Computed values

Ag$_{2}$BaCl$_{8}$Rh (space group P$\bar{1}$, triclinic); r2SCAN+rVV10; NN Rh–Cl separation: 2.32 Å; NN Ag–Cl separation: 2.48 Å; NN Ba–Cl separation: 3.10 Å
Ca3Pd4In2 (space group C2/m); r²SCAN; NN Pd–In separation: 2.68 Å; NN Ca–Pd separation: 2.96 Å
CrMg$_{2}$N$_{4}$Zn (space group I$\bar{4}$2m, tetragonal); r²SCAN; NN Cr–N separation: 1.74 Å; NN Mg–N separation: 2.05 Å; NN Zn–N separation: 2.06 Å
Ca2RuCu3Ge4 (space group P-4m2); r²SCAN; NN Cu–Ge separation: 2.41 Å; NN Ru–Ge separation: 2.46 Å; NN Ca–Cu separation: 3.11 Å
AlP (space group P4$_{2}$/mnm, tetragonal); r²SCAN; NN Al–P separation: 2.36 Å
Na4ICl3 (space group P2/c); r2SCAN+rVV10; NN Na–Cl separation: 2.73 Å; NN Na–I separation: 3.03 Å
Br$_{5}$CaNaTl$_{2}$ (space group Cmc2$_{1}$, orthorhombic); r2SCAN+rVV10; NN Na–Br separation: 2.73 Å; NN Ca–Br separation: 2.87 Å; NN Tl–Br separation: 3.21 Å
Au$_{4}$Mg$_{3}$ (space group I4/mmm, tetragonal); r²SCAN; NN Mg–Au separation: 2.77 Å
BaO$_{12}$Sn$_{4}$Sr$_{3}$ (space group Pm, monoclinic); r²SCAN; NN Sn–O separation: 2.05 Å; NN Sr–O separation: 2.54 Å; NN Ba–O separation: 2.67 Å
CrMo$_{3}$ (space group Cmmm, orthorhombic); r²SCAN; NN Mo–Cr separation: 2.66 Å; first-neighbor distance r(Mo–Mo): 2.69 Å
Rh5Ir4Zn (space group P4/mmm); r²SCAN; NN Rh–Ir separation: 2.67 Å; NN Rh–Zn separation: 2.67 Å; first-neighbor distance r(Rh–Rh): 2.71 Å
normal spinel Mg$_{2}$O$_{4}$Sn; r²SCAN; NN Sn–O separation: 1.97 Å; NN Mg–O separation: 2.08 Å
Br$_{6}$HgPdRb$_{2}$ (space group I4/mmm, tetragonal); r2SCAN+rVV10; NN Pd–Br separation: 2.46 Å; NN Hg–Br separation: 2.51 Å; NN Rb–Br separation: 3.86 Å
AlBNi$_{2}$O$_{5}$ (space group Pbam, orthorhombic); r2SCAN+U; NN B–O separation: 1.37 Å; NN Al–O separation: 1.87 Å; NN Ni–O separation: 1.98 Å
Co$_{2}$Pt (space group C2/m, monoclinic); r²SCAN; NN Co–Pt separation: 2.55 Å
Au$_{2}$BaSbSn (space group I$\bar{4}$m2, tetragonal); r2SCAN+rVV10; first-neighbor distance r(Au–Au): 2.73 Å; NN Au–Sb separation: 2.84 Å; NN Au–Sn separation: 2.84 Å; NN Ba–Au separation: 3.63 Å
PdSc$_{2}$Si (space group Amm2, orthorhombic); r²SCAN; NN Pd–Si separation: 2.62 Å; NN Sc–Si separation: 2.80 Å; NN Sc–Pd separation: 2.81 Å
Cl$_{4}$RbRe (space group Cmcm, orthorhombic); r2SCAN+rVV10; NN Re–Cl separation: 2.31 Å; NN Rb–Cl separation: 3.20 Å
La2Ag4Zn3Al (space group P-4m2); r²SCAN; NN Ag–Zn separation: 2.57 Å; NN Ag–Al separation: 2.62 Å; NN La–Ag separation: 3.36 Å
Al$_{2}$La (space group P6/mmm, hexagonal); r²SCAN; first-neighbor distance r(Al–Al): 2.58 Å; NN La–Al separation: 3.41 Å
La2Cu2Si (space group Cmmm); r²SCAN; first-neighbor distance r(Cu–Cu): 2.50 Å; NN Cu–Si separation: 2.63 Å; NN La–Cu separation: 3.08 Å
Cl$_{4}$Eu (space group C2/m, monoclinic); r2SCAN+rVV10; first-neighbor distance r(Cl–Cl): 2.00 Å; NN Eu–Cl separation: 2.70 Å
Eu$_{2}$N$_{3}$Ta (space group Cmc2$_{1}$, orthorhombic); r²SCAN; NN Ta–N separation: 1.94 Å; NN Eu–N separation: 2.47 Å
Cl$_{4}$Cs$_{2}$I$_{2}$Sn (space group I4/mmm, tetragonal); r2SCAN+rVV10; NN Sn–Cl separation: 2.47 Å; NN Sn–I separation: 2.82 Å; NN Cs–Cl separation: 3.77 Å